DFT results

When an N dangling bond (backed by three Ga) with S in place of the N near the interface of SiO2 on the polar faces of GaN (1.1 Å into the GaN from interface 2, the N face, (000-1), of GaN against SiO2) is calculated with TASK (remark: one site in one model; the defect moves or rebonds away from this site; the same calculation in HSE06 missed its lab check), the trap energy ET − EV for the +2/0 transition, with respect to the GaN valence band is 0.32 eV.
We ran HISS on a Ga dangling bond (backed by three N) with added H near the interface of Si3N4 on the polar faces of GaN (0.6 Å into the GaN from interface 1, the Ga face, (0001), of GaN against Si3N4) (remark: one site in one model; a metastable level in HSE06; a lower structure may be missing; the passivant doesn't stay bonded at the defect; a form with H as a separate proton is probably lower; the defect moves or rebonds away from this site; the same calculation in HSE06 missed its lab check) and found that its trap energy ET − EV for the -1/-2 transition, with respect to the GaN valence band is 1.52 eV.